Simulation summary

## GdInSeTe (No. 160)
r2SCAN+rVV10 shifted to the HSE06 gap results
ordinary index no at 589 nm (E ⊥ c): 3.71
refractive index along the c axis at 589 nm: 4.00

## ordered CsNa0.5Li0.5Te (No. 72)
r2SCAN+rVV10 shifted to the HSE06 gap results
threshold energy for direct absorption of 1 per micrometer: 3.15 eV
computed absorption threshold measured from the band-gap energy: 0.13 eV
threshold energy for direct absorption of 10 per micrometer: 3.69 eV
α_direct at λ = 589 nm: 0.00 per μm
ideal solar cell efficiency for a 0.5 μm thick absorber with direct absorption only: 3.0 %